First-principles data

Q: What does transition-state theory on r2SCAN+rVV10 with PBEsol's prefactor give for a single Hf adatom on Pd(111) (remark: this method missed its lab check on barriers; the slab's magnetism may be an artefact)?
A: The rate per path of hopping in the easiest direction (25 °C) is 3.8e+10 s⁻¹ and the rate per path of hopping in the easiest direction (100 °C) is 8.6e+10 s⁻¹.

Task: estimate the transition-state theory on rev-vdW-DF2 with r2SCAN+rVV10's prefactor result for an individual sodium adatom on the surface of monolayer 1T-ZrS2 (remark: the same calculation in r2SCAN+rVV10 missed its lab check on barriers; only a scale, as the barrier is under 3 kT).
Answer: rate per path of hopping in the easiest direction (250 °C) 1.7e+11 s⁻¹ and rate per path of hopping in the easiest direction (400 °C) 3.2e+11 s⁻¹